crystal  symmetry  theory  result
Rh1 Sn1 Tb1  P-62m  DFT (r2SCAN)  cell volume per atom 21.0 Å^3/atom
Ga1 Ge1 Hf2  P2_1/m  DFT (r2SCAN)  shear modulus μ 81 GPa; Young's modulus 204 GPa